{"formula": "amorphous InGaZnO4", "case": "O atom (neighbours Ga at 1.84 Å (which has 4 O), Zn at 1.95 Å (4 O), In at 2.07 Å (5 O)), defect-free, quenched sample 2, 1 eV broadening, energy scale calibrated to ZnO's measured peak", "xc": "r2SCAN with half a core hole", "remark": "such values missed their lab check; a learned potential made the glass", "onset energy of the oxygen K-edge NEXAFS spectrum at the 0.25 Mb level [eV]": 531.83, "intensity-weighted mean energy of the O K-edge absorption (528–548 eV) [eV]": 539.11, "X-ray absorption peak energy Ep (O K edge, 1st of 4 peaks) [eV]": 535.5, "position of the 2nd of 4 oxygen K-edge absorption peaks [eV]": 538.4, "O K-edge photoabsorption peak location (no. 3 of 4) [eV]": 543.7, "location of the 4th of 4 maxima in the O K-edge absorption cross-section [eV]": 546.9}